Simulation summary

formula	case	functional	remark	result
polar Pca2₁ ZrO2 containing Ho on 18.8% of cation sites together with compensating O-site vacancies on 4.69% of O sites	fully relaxed, single Zr26Ho6O61 SQS	r²SCAN	the polar phase is strongly distorted; a more distorted form of the stress-free polar phase is lower	mean static dielectric constant at fixed strain 28.8; long-axis (a) static dielectric constant, strain-clamped 23.0; εb at fixed strain (static) 27.2; εcc(0) at fixed strain, c being the polar axis 36.0
tetragonal (P42/nmc) Hf0.5Zr0.5O2 with Al on 3.12% of the cation sites, Sc on 3.12% of the cation sites and compensating vacancies on 1.56% of the O sites	stress-free, one quasi-random Hf15Zr15AlScO63 cell	HSE06 on r2SCAN+rVV10 geometries	not checked against measurements	calculated band gap Eg (counting any defect levels) 5.71 eV